First-principles data

At the r²SCAN level, tetragonal AcAgOS (P4/nmm) shows a total magnetic moment per atom of 0.00 μB per atom.
At the r²SCAN level, Fe4TbSi2 (Pnnm, #58) (remark: 4f moments left out) shows a total magnetic moment per atom of 1.31 μB per atom.